DFT results

Formula, Space group, Case, Method, Remark, Energy of substitution [eV]
monoclinic silver(I) carbonate, -, "cobalt-for-carbon substitution (Co_{C}), substituted fraction x = 1/6", r²SCAN+rVV10, doubtful: it includes the strain energy of another functional's geometry, 2.96
kesterite CZTSe, I-4, "scandium-for-copper substitution (Sc_{Cu}) (site 1 of 2), substituted fraction x = 1/10", SOGGA, doubtful: it includes the strain energy of another functional's geometry, -1.48
PtAg2Cu3, Pmmm, "lithium-for-silver substitution (Li_{Ag}), substituted fraction x = 1/12", WC, doubtful: it includes the strain energy of another functional's geometry, -0.85
Nb2AlC MAX phase, P63/mmc, "Sr substituting for Nb, 1 in 16", DFT (r2SCAN), -, 3.93